Calculated properties

PET-OMat-S (machine-learned potential) run on ordered Mg0.25Hg0.5Zn0.25Te (P-4m2) finished: elastic stiffness constant C44 = 20.10 GPa, Poisson's ratio (Voigt–Reuss–Hill average) = 0.319, aggregate compressional wave velocity V_P = 3.006 km/s, transverse acoustic velocity v_T in polycrystalline form = 1.549 km/s, Debye temperature from elastic constants = 158.9 K
HSE12 run on ordered Sn0.125Si0.875 (Pmm2) finished: calculated energy band gap = 1.0 eV